Simulation summary

| Formula | System | Method | Remark | Result |
|---|---|---|---|---|
| H_i in a-InGaZnO<sub>4</sub> (quench rate 270 K/ps) | mean over samples, Fermi level at the conduction band minimum, against ½H2 | r²SCAN | a learned potential made the glass; not checked against measurements | min. E<sub>f</sub> over sites (charge state +1) -1.29 eV; E<sub>form</sub> at the most stable site (q = -1, hydride only for q = -1) 0.70 eV |
| oxygen vacancy in amorphous In–Ga–Zn–O (In:Ga:Zn = 1:3:6) | 154-atom sample no. 6, Fermi level at the conduction band minimum, against ½O2 | HISS | a learned potential made the glass; not checked against measurements | min. E<sub>f</sub> over sites (charge state +2) 3.44 eV; min. E<sub>f</sub> over sites (charge state 0) 2.63 eV |
| V_O in a-Ga-Zn-O (Ga:Zn = 2:1) | 168-atom sample no. 6, Fermi level at the conduction band minimum, against ½O2 | HSE | a learned potential made the glass; not checked against measurements; corrected for the glass's own relaxation | min. E<sub>f</sub> over sites (charge state 0) 2.55 eV |
| hydrogen interstitial defect in amorphous In-Ga-Zn oxide of metal composition In:Ga:Zn = 10:1:1 | 177-atom sample no. 3, Fermi level at the conduction band minimum, against ½H2 | HSE06 (relaxed in HSE06) | a learned potential made the glass; not checked against measurements | min. E<sub>f</sub> over sites (charge state +1) -1.59 eV; E<sub>form</sub> at the most stable site (q = -1, hydride only for q = -1) 0.84 eV; ΔE<sub>f</sub> of OH adjacent to two trapped electrons at its lowest-energy site (q = -1) 0.63 eV |
| hydrogen interstitial defect in amorphous In-Ga-Zn oxide of metal composition In:Ga:Zn = 1:2:1 | 171-atom sample no. 5, Fermi level at the conduction band minimum, against ½H2 | HISS | a learned potential made the glass; not checked against measurements | min. E<sub>f</sub> over sites (charge state +1) -0.38 eV; E<sub>form</sub> at the most stable site (q = -1, hydride only for q = -1) -0.33 eV |
| interstitial H in amorphous Ga-Zn oxide (Ga:Zn = 1:5) | 150-atom sample no. 6, Fermi level at the conduction band minimum, against ½H2 | DD-PBE0 | a learned potential made the glass; not checked against measurements | E<sub>form</sub> at the most stable site (q = -1, hydride only for q = -1) 0.22 eV |